* ordered Sc₂MnFeSi₁.₅Ge₀.₅ (Pm), 4/4 superlattice: r2SCAN meta-GGA average DOS within approximately ±0.4 eV of the Fermi level 0.671 states/eV per atom, spin polarization near the Fermi level -20.49 %, largest atomic spin magnetic moment 3.636 Bohr magnetons
* GeSe2 (P42/nmc): TASK strong-absorption onset (α = 10 μm⁻¹) 3.296 eV, optical reflectivity at a wavelength of 589 nm 21.32 %, index of refraction at 589 nm 2.709, imaginary refractive index (589 nm) 0.124, index of refraction at 193 nm 2.163, imaginary refractive index (193 nm) 1.940; vs experiment: GeSe2 (phase not stated): refractive index 2.65 (at 589 nm, least principal value)
* Ti3Ge (Cmcm): WC formation energy per atom -0.47 eV per atom
* ordered Hf₀.₅Ti₀.₅W₂N (P2₁/m), 2/2 superlattice: HSEsol theoretical band-gap energy 0.00 eV
* Mn₂WReTa₄ (Pmm2): PBEsol+DMFT largest screened d-shell local moment in the paramagnetic phase 0.158 Bohr magnetons, largest equal-time local magnetic moment of any d shell 1.816 Bohr magnetons, quasi-particle mass in units of the bare band mass 1.149
* Cu₃Pd₂Ni₂Mn (P4mm), 1/1 superlattice: PET-OMat-S (machine-learned potential) θD from the mean sound velocity 337.3 K
* CoMnW₄Ti₂ (P2₁/m), 2/2 superlattice: MACE-MPA-0 (machine-learned potential) formation energy per atom -0.08 eV per atom
* In₂Cd₂AuRh (P4/mmm), 4/4 superlattice: DFT (PBEsol) formation energy per atom -0.16 eV per atom